- N on Si's site near the interface of SiO2 on Si(001) (model 2), distance from interface 1 into the Si: 3.1 Å: HISS (remark: one site in one model; shallow levels aren't counted) stable charge state q for EF = EV (Si) 1 e, stable charge state with the Fermi level at the conduction band minimum of Si -1 e